DFT results

SiO₂-STF at T = 309 K and P = 1.5 bar, SF6 alone / our DFT code (PBE-D4) / heat of adsorption Q_ads: 45.9 kJ/mol / guest diffusion barrier: 3.69 RT
CaCeBi₂O₆ (space group P1̄) / r2SCAN meta-GGA / enthalpy of formation: -2.4 eV per atom
+0.43% strained GaP with Mg doping of 1.2 × 10¹⁶ cm⁻³ / VASP (r2SCAN) (remark: the next with an even envelope) / separation from the next energy level: 24.8 meV
GaAs, doped with 10^18.3 cm⁻³ Mg, grown at 720 °C with anion share 0.9 and 10^−1 bar of hydrogen, annealed at 550 °C / VASP (PBEsol with hybrid band edges) / log₁₀ of the valence-band hole concentration in cm⁻³: 18.29 / acceptor ionisation energy: 0.0203 eV / base-10 logarithm of the equilibrium solubility in cm⁻³: 18.60 / supersaturation Δμ: -0.117 eV
BaGe2Cl6 (space group C2/m) / HSE06 hybrid DFT / calculated direct band gap: 3.45 eV
Ce3Pa17 (space group P4/mmm) / r2SCAN meta-GGA / net magnetic moment μ: 0.0 μB per atom
GdNbB₄ (space group P6/mmm) / r2SCAN meta-GGA / theoretical density: 7.70 g/cc / energy relative to competing phases: -47 meV per atom / cohesive energy: 6.62 eV per atom / DOS at the Fermi level: 0.15 per eV per atom
4-fold vacancy next to two Y atoms in polar HfO₂ (Δμ(O) = −2 eV) / VASP (HSE06 single points, Freysoldt) / thermodynamic trap depth for the first electron: 2.04 eV / first-electron lattice relaxation energy E_rel: 1.20 eV
Si: silicon with 2 B added and 3 Si removed, in charge state −2, structure 606e9c / our DFT code (PBEsol) / total energy change from the initial state: -0.40 eV
NiPo (space group P6₃/mmc) / r2SCAN+rVV10 / theoretical density: 11.18 g/cc / energy relative to competing phases: 93 meV per atom / cohesive energy: 3.65 eV per atom / DOS at the Fermi level: 0.60 per eV per atom
TlBi(PO₄)₂ (space group Pm) / r2SCAN+rVV10 / theoretical density: 6.67 g/cc / energy relative to competing phases: 33 meV per atom / cohesive energy: 4.85 eV per atom
AcNiGe₂ (space group Pmmn), (100) surface plane, no spin / r2SCAN meta-GGA / vacuum work function: 3.5 eV
EuMg2 (space group P63/mmc), interstitial H / r2SCAN meta-GGA / binding energy (BE) of one additional H atom: 0.39 eV / ΔV on adding one H atom: 1.3 Å³ / change in total magnetic moment of the cell on adding one H atom: 0.26 Bohr magnetons
TiNbB4 (space group P6/mmm), (10-12) surface / learned potential, on a structure that it relaxed and DFT didn't / MLIP adsorption energy of H (MLIP-relaxed structure, no DFT relaxation): -0.80 eV / E_ads of OH (MLIP energy and geometry, no DFT relaxation): -1.39 eV / E_ads(H) − E_ads(OH) (ML potential energies and geometry, not DFT-relaxed): 0.60 eV
2H-PbI2 (space group P-3m1) / HSE06 hybrid DFT / calculated direct band gap: 2.91 eV [measured: band gap 2.3 eV (hexagonal, 300 K, direct)]
defect chalcopyrite ZnGa2S4 (space group I-4) / HSE06+D3 / enthalpy of formation: -0.9 eV per atom
Hf₂CH (space group P3m1) / BEEF-vdW / enthalpy of formation: -0.7 eV per atom
type-B CoSi₂/Si interface with Ni first and a doping concentration of 2.5 × 10²⁰ cm⁻³ / our DFT code (PBE) / interface separation work (W_sep): 2.36 J m⁻² / energy depth of E_F within the slab's own electronic bands: 0.00 eV / log10 of ρ_c for the p-type contact: -9.03 Ω cm²
Si₃As₂ (space group C2/m) / r2SCAN meta-GGA / atomic volume: 23 Å³/atom
Hf₃Nb₂B₆ (space group Cmmm), (131) surface plane / r2SCAN meta-GGA / surface formation energy: 3.0 J m⁻²
GaSe:N (N_N = 10^18 cm⁻³, T_growth = 900 °C, anion share = 0.75) / VASP (PBEsol) / log₁₀ of the valence-band hole concentration in cm⁻³: 16.85 / acceptor ionisation energy: 0.152 eV / log10 of the compensating charge concentration in cm⁻³: 17.49 / supersaturation Δμ: 0.745 eV
Na2ThTe3 (space group C2/m) / r2SCAN+rVV10 / theoretical density: 5.56 g/cc / energy relative to competing phases: -89 meV per atom / cohesive energy: 4.04 eV per atom
CsSn₂O₂F₅ (space group Cmmm) / r2SCAN+rVV10 / net magnetic moment μ: 0.0 μB per atom
LaPdBi₂ (space group P4/nmm) / r2SCAN meta-GGA / net magnetic moment μ: 0.0 μB per atom
KAu₃Sn₃ (space group Pmmn), (120) surface plane / r2SCAN meta-GGA / surface formation energy: 0.5 J m⁻²
hydrogen at 160 °C in copper with 8 ppm added titanium / VASP (PBEsol) / diffusion barrier: 0.410 eV / binding energy to the trap: 0.100 eV / log10(D_app [m²/s]): -11.09 / log₁₀ Φ (Φ in mol·m⁻¹·s⁻¹·Pa^−0.5): -14.62
+0.7%-strained AlIn₃Sb₄ / DFT (PBEsol) / energy of formation from the binary constituents: 4.7 meV per atom
Si₂P₂S (space group P4₂/mnm) / r2SCAN meta-GGA / theoretical density: 2.12 g/cc / energy relative to competing phases: 57 meV per atom / cohesive energy: 4.10 eV per atom
Cd(IO3)2 (space group Fdd2) / r2SCAN+rVV10 / theoretical density: 5.78 g/cc / energy relative to competing phases: 57 meV per atom / cohesive energy: 2.97 eV per atom [measured: Cd(IO3)2 (phase not stated): density 6.43 g/cm³ (298 K)]
Ta₂MoBeB₅ (space group C2) / r2SCAN meta-GGA / atomic volume: 9 Å³/atom
Rh₂GaTe (space group P4/nmm) / DFT (PBE) / atomic volume: 20 Å³/atom
Li₂ThN₂ (space group P3̄m1), (011̄2) surface plane / r2SCAN meta-GGA / surface formation energy: 1.0 J m⁻²